Calculated properties

crystal & symmetry & system & method & remark & result \\
\hline
Bi(O$_{2}$CCF$_{3}$)$_{3}$(s) & - & molecules joined by long bonds, space group P21/c, 4 formula units per primitive cell & rev-vdW-DF2 & - & density 3.146 g/cm^3; unique-axis lattice constant 8.604 Å; lowest Γ-point optical phonon wavenumber 14 1/cm \\
solid V(C10H21O)3O (C10H21O has SMILES CC(C)(C)C(C)([O-])C(C)(C)C) & - & molecular crystal, space group C2/c, 4 formula units per primitive cell, an ordered model of a disordered crystal & rev-vdW-DF2 & - & density 1.144 g/cm^3; unique-axis lattice constant 8.125 Å \\
t-HfO$_{2}$ (space group P42/nmc) co-doped with 3.12% Al and 3.12% Sc on cation sites plus 1.56% compensating V_O per O site & - & stress-free, one quasi-random Hf30AlScO63 cell & r2SCAN+rVV10 & the tetragonal cell is distorted, and is tetragonal only on average & density 10.094 g/cm^3; effective polar phonon frequency 244 1/cm \\
hexagonal Ru (ruthenium) & #194 & palladium atoms randomly occupying ruthenium lattice sites, 12.0 per 100 lattice sites & PBEsol & - & density 12.6 g/cm^3; (V − V$_{perfect}$)/V$_{perfect}$ at equal number of lattice sites (uncertainty ≥ 0.5 pp) 1.0 % \\
cubic NiAl (nickel monoaluminide) & #221 & fluorine atoms randomly occupying nickel lattice sites, 11.8 per 100 lattice sites, or 24% of the Ni sites & PBEsol & the lattice partly rebuilt itself on relaxing & density 5.21 g/cm^3; (V − V$_{perfect}$)/V$_{perfect}$ at equal number of lattice sites (uncertainty ≥ 0.5 pp) 4.1 % \\
Fe(C$_{11}$H$_{16}$N)$_{2}$(s) & - & molecular crystal, space group P21212, 2 formula units per primitive cell & rev-vdW-DF2 & - & density 1.337 g/cm^3; lattice constant along the shortest cell axis 6.726 Å; intermediate lattice parameter 10.248 Å; maximum lattice parameter, max(a, b, c) 13.710 Å; lowest Γ-point optical phonon wavenumber 27 1/cm \\
orthorhombic TiSi$_{2}$ (titanium disilicide) & #63 & oxygen atoms inserted at random interstitial positions, 3.0 per 100 lattice sites, begun on the site that a later DFT search found & PBEsol & - & density 4.10 g/cm^3; (V − V$_{perfect}$)/V$_{perfect}$ at equal number of lattice sites (uncertainty ≥ 0.5 pp) 2.2 % \\
La/V co-doped tetragonal ZrO$_{2}$ (P42/nmc) with 3.12% La and 3.12% V on the cation sites & - & stress-free, one quasi-random Zr30LaVO64 cell & r2SCAN+rVV10 & - & density 6.039 g/cm^3; effective polar phonon frequency 226 1/cm \\
NiSi & Pnma & randomly placed Ru atoms on Ni sites, 12.0 per 100 lattice sites, or 24% of the Ni sites & PBEsol & a cell changed shape, which a film might not allow & density 6.55 g/cm^3; (V − V$_{perfect}$)/V$_{perfect}$ at equal number of lattice sites (uncertainty ≥ 0.5 pp) 3.8 % \\
Ba/Mo co-doped tetragonal ZrO$_{2}$ (P42/nmc) with 3.12% Ba and 3.12% Mo on the cation sites & - & stress-free, one quasi-random Zr30BaMoO64 cell & r2SCAN+rVV10 & - & density 6.048 g/cm^3; effective polar phonon frequency 223 1/cm \\
solid Mn(hfac)2(C3H6O)2 (C3H6O has SMILES CC(C)=O) & - & molecular crystal, space group Cc, an ordered model of a disordered crystal & rev-vdW-DF2 & - & density 1.798 g/cm^3; unique-axis lattice constant 13.034 Å; lowest Γ-point optical phonon wavenumber 16 1/cm \\
Hf$_{0.5}$Zr$_{0.5}$O$_{2}$ (polar orthorhombic, No. 29) doped with Sr and Ta on 3.12% and 6.25% of the cation sites respectively & - & stress-free, one quasi-random Zr15Hf14Ta2SrO64 cell & r2SCAN+rVV10 & - & density 8.233 g/cm^3; effective polar phonon frequency 303 1/cm \\